Task: estimate the LDA result for the (100) surface of CaNi3Sb2 (C2/m) (14.2 Å film).
Answer: DOS within ~0.2 eV of EF 0.712 states/eV per atom

Q: What does r2SCAN+SOC give for Hf₄C₂AsSe(112̄0) surface (P6̄m2, no. 187) (film thickness 6.8 Å)?
A: The DOS within ~0.2 eV of EF is 0.418 states/eV per atom.

Q: What does HISS give for a thin (111)-oriented layer of WMo (roughly 7 Å in thickness, outermost W sites occupied by Nb)?
A: The DOS within ~0.2 eV of EF is 0.341 states/eV per atom.

Q: What does r2SCAN+SOC give for LaPdSn₂(001) surface (Cmcm, no. 63) (film thickness 4.6 Å)?
A: The DOS within ~0.2 eV of EF is 0.863 states/eV per atom.

Q: What does LDA give for Au₈Al(101) surface (I4/mmm, no. 139) (film thickness 3.6 Å) (remark: doubtful)?
A: The DOS within ~0.2 eV of EF is 0.446 states/eV per atom.

Task: estimate the GGA-PBEsol result for a thin (010)-oriented layer of ReFeP (roughly 8 Å in thickness, outermost Fe sites occupied by Ru).
Answer: DOS within ~0.2 eV of EF 0.927 states/eV per atom

Task: estimate the GGA-PBEsol result for Mo₆Cr₇(101̄1) surface (R3̄m, no. 166) (film thickness 12.3 Å).
Answer: DOS within ~0.2 eV of EF 1.125 states/eV per atom

Task: estimate the HSE result for Mg2Rh3Ge2 (R-3m).
Answer: DOS within ~0.2 eV of EF 0.389 states/eV per atom

Task: estimate the HSEsol result for Zr5Zn (P4/mmm).
Answer: DOS within ~0.2 eV of EF 1.015 states/eV per atom

Task: estimate the GGA-PBEsol result for Rh₄Co(112̄0) surface (R3̄m, no. 166) (film thickness 7.9 Å).
Answer: DOS within ~0.2 eV of EF 1.545 states/eV per atom, DOS spin polarization near EF -5.23 % and highest spin magnetic moment among all atomic sites 1.958 μ_B

Task: estimate the GGA-PBEsol result for Hf₂FeIn(110) surface (P4/mmm, no. 123) (film thickness 8.6 Å).
Answer: DOS within ~0.2 eV of EF 0.864 states/eV per atom

Task: estimate the vdW-DF-cx result for HfTaN(100) surface (P4/nmm, no. 129) (film thickness 6.5 Å).
Answer: DOS within ~0.2 eV of EF 0.663 states/eV per atom

Task: estimate the GGA-PBEsol result for Pt₂AuGa₂(100) surface (P4/mbm, no. 127) (film thickness 14.8 Å).
Answer: DOS within ~0.2 eV of EF 0.279 states/eV per atom

Task: estimate the GGA-PBEsol result for Zr₂ZnIn (P4/mmm, no. 123).
Answer: DOS within ~0.2 eV of EF 0.840 states/eV per atom, ⟨vF⟩ 2.961 10⁵ m/s, Voigt–Reuss–Hill shear modulus 46.06 GPa, VRH-averaged elastic modulus E 120.9 GPa, elastic stiffness constant C11 144.2 GPa and elastic stiffness constant C12 88.45 GPa

Task: estimate the MVS result for a (111) film of YbSn3 (about 11 Å thick, with Pb for the outermost Sn).
Answer: DOS within ~0.2 eV of EF 0.404 states/eV per atom

Task: estimate the rVV10 result for a sheet of TaWS3Se (Cm) (1 layer).
Answer: DOS within ~0.2 eV of EF 0.522 states/eV per atom